{"compound": "NbC", "system": "(001) film, thickness ~9 Å, Cr replacing the outermost Nb atoms", "method": "GGA-PBEsol", "net spin moment [μ_B/atom]": 0.41}